crystal & symmetry & method & E$_f$ [eV atom⁻¹] \\
\hline
Ta$_3$SiC$_4$ & P$\bar{4}$3m, #215 & PET-OMat-S (machine-learned potential) & 0.1 \\
MgZnZr4O10 & Amm2 & LDA & -3.5 \\